Calculations on monoclinic Tl2MgF8 in C2/m with r2SCAN + SOC yield a valence-band spin-splitting energy of 0.00 meV, a k-linear spin-splitting coefficient of the valence band of 0.00 eV Å, a conduction-band spin splitting of 0.00 meV and a conduction-band spin-splitting constant α of 0.00 eV Å. With DFT (r2SCAN), we obtain for tetragonal CoNi2Zn4 in I4/mmm a mean Co Bader volume of 12.7 Å3, a mean Ni Bader volume of 12.7 Å3 and a mean Zn Bader volume of 13.0 Å3. With DFT (r2SCAN), we obtain for orthorhombic Sc2Ag4Zn5 in Fmmm a reflectance at a wavelength of 450 nm of 52 %, a reflectance at a wavelength of 550 nm of 58 %, a reflectance at a wavelength of 633 nm of 66 % and a reflectance at a wavelength of 650 nm of 67 %. Calculations on BiSc6Se3S2 in C2/m with DFT (r2SCAN) yield a shortest Sc–S distance of 2.57 Å, a shortest Sc–Se distance of 2.65 Å and a shortest Bi–Sc distance of 2.86 Å. Calculations on monoclinic Ca3Al3P in P2_1/m with DFT (r2SCAN) yield an Al 3p PDOS per atom integrated over occupied states of 2.5, a P 3p PDOS per atom integrated over occupied states of 4.9 and a centre of gravity of the occupied P 3p states with respect to the Fermi energy of -2.44 eV. Calculations on C4H8CrO5 in C2/c with r2SCAN+U+rVV10 yield a mean Cr Bader volume of 10.0 Å3, a mean H Bader volume of 5.3 Å3, a mean C Bader volume of 7.9 Å3 and a mean O Bader volume of 16.1 Å3. With DFT (r2SCAN), we obtain for cubic Gd4RhCd in F-43m a total magnetic moment per atom of 0.62 μ_B/atom. With r2SCAN+U, we obtain for orthorhombic RaCu3O4 in Cmmm a mean Ra Bader volume of 27.9 Å3, a mean Cu Bader volume of 13.7 Å3 and a mean O Bader volume of 14.4 Å3.